Simulation summary

When Cs5CuBi2 in R-3m, rhombohedral is calculated with r²SCAN+rVV10, the mh (∥ ab) is 1.2 m₀ and the c-axis hole mass mh,c is 0.88 m₀.
We ran r²SCAN+rVV10 on Rb2TlNpS4 in P2/m, monoclinic and found that its hole effective mass at 7 degrees from the crystallographic a direction is 0.69 m₀, its mh* (∥ b) is 1.5 m₀ and its mh at 7° to the (001) plane normal is 4.1 m₀.
We ran r²SCAN+U on K3WF7 in Cm, monoclinic and found that its hole effective mass at 10 degrees from the crystallographic a direction is 36 m₀ and its mh* (∥ b) is 44 m₀.
We ran DFT-r2SCAN on Ba3MoO6 in R-3, rhombohedral and found that its mh (∥ ab) is 7.6 m₀ and its c-axis hole mass mh,c is 11 m₀.
We ran r²SCAN+U on CsV4Se8O24Cl in I4, tetragonal and found that its mh (∥ ab) is 22 m₀ and its c-axis hole mass mh,c is 41 m₀.
We ran DFT-r2SCAN on KAgH2 in I-42d and found that its mh (∥ ab) is 0.91 m₀ and its c-axis hole mass mh,c is 0.35 m₀.
We ran DFT-r2SCAN on CsCuF5 in Immm, orthorhombic and found that its mh* along a is 0.20 m₀, its c-axis hole mass mh,c is 11 m₀ and its mh* (∥ b) is 18 m₀.
We ran DFT-r2SCAN on Rb4CuHg3F12 in I4/mmm, tetragonal and found that its c-axis hole mass mh,c is 2.1 m₀.
When SnNbF6 in C2/m, monoclinic is calculated with DFT-r2SCAN, the hole effective mass at 6 degrees from the crystallographic a direction is 4.5 m₀, the mh at 6° to the (001) plane normal is 5.2 m₀ and the mh* (∥ b) is 8.9 m₀.
When C6H6CuN2O4 in C2/c, monoclinic is calculated with r²SCAN+rVV10, the mh* (∥ b) is 5.3 m₀, the c-axis hole mass mh,c is 6.4 m₀ and the hole effective mass along a* is 39 m₀.
When Dy5Mo2O12 in C2, monoclinic is calculated with r²SCAN+U, the hole effective mass at 3 degrees from the crystallographic a direction is 13 m₀ and the mh* (∥ b) is 49 m₀.
When ZnAlSbTe in R3m, rhombohedral is calculated with r²SCAN+rVV10, the mh (∥ ab) is 0.30 m₀ and the c-axis hole mass mh,c is 1.1 m₀.
We ran r²SCAN+rVV10 on Y2TeSe2 in Immm, orthorhombic and found that its c-axis hole mass mh,c is 0.34 m₀, its mh* along a is 0.62 m₀ and its mh* (∥ b) is 1.8 m₀.
We ran r²SCAN+rVV10 on C12H15Cl3NO5P in P2_1, monoclinic and found that its mh* (∥ b) is 12 m₀.
We ran DFT-r2SCAN on KNbWO6 in Ima2 and found that its mh* along a is 1.8 m₀, its mh* (∥ b) is 6.4 m₀ and its c-axis hole mass mh,c is 14 m₀.
When YBi2PuO8 in C2/m, monoclinic is calculated with DFT-r2SCAN, the effective mass of holes at 14° to the c-axis is 1.2 m₀, the hole effective mass at 14 degrees from the direction perpendicular to the bc plane is 2.5 m₀ and the mh* (∥ b) is 4.7 m₀.
We ran r²SCAN+U on ZrMoO4 in I4_1/amd, tetragonal and found that its mh (∥ ab) is 2.4 m₀ and its c-axis hole mass mh,c is 1.6 m₀.
When K3Al(PO4)2 in C2/m, monoclinic is calculated with DFT-r2SCAN, the hole effective mass at 18° from [10−1] is 1.3 m₀ and the mh* (∥ b) is 1.7 m₀.
We ran r²SCAN+rVV10 on Cs4ScPu3S8 in R-3m, rhombohedral and found that its mh (∥ ab) is 36 m₀.
We ran r²SCAN+U on Sr2YMn2AlO7 in Ima2 and found that its c-axis hole mass mh,c is 2.8 m₀ and its mh* (∥ b) is 3.0 m₀.
We ran r²SCAN+rVV10 on Cs3FeS3 in Cmce, orthorhombic and found that its mh* (∥ b) is 7.1 m₀, its c-axis hole mass mh,c is 11 m₀ and its mh* along a is 35 m₀.
We ran r²SCAN+rVV10 on Ca2BrCl3 in C2/m, monoclinic and found that its effective mass of holes at 5° to the c-axis is 1.5 m₀, its hole effective mass at 5 degrees from the direction perpendicular to the bc plane is 3.3 m₀ and its mh* (∥ b) is 3.7 m₀.
When iron carbonate in C2/c, monoclinic is calculated with r²SCAN+U, the hole effective mass at 14 degrees from the direction perpendicular to the bc plane is 11 m₀ and the mh* (∥ b) is 23 m₀.
When Ba3BN3 in P4/mmm, tetragonal is calculated with DFT-r2SCAN, the mh (∥ ab) is 0.57 m₀ and the c-axis hole mass mh,c is 14 m₀.